hybrid DFT (HSE06) gives a substitutional carbon impurity (C_Sn) in diamond cubic tin (1 of 32 replaced) a substitution energy of 3.32 eV. DFT-PBEsol gives gallium incorporated on the aluminum sublattice (Ga_Al) (site 2 of 3) in InAl3N2P2 (P3m1, #156) (1 of 12 replaced) a substitution energy of 1.05 eV. BEEF-vdW gives carbon incorporated on the nitrogen sublattice (C_N) (site 1 of 2) in Al4N3P (Cmc2_1, #36) (1 of 18 replaced) (remark: doubtful: it includes the strain energy of another functional's geometry) a substitution energy of 3.38 eV. DFT (LDA) gives Al substituting for Zn (site 4 of 4) in Hg2Zn4STe5 (P1) (1 in 12) (remark: doubtful: it includes the strain energy of another functional's geometry) a substitution energy of 0.42 eV.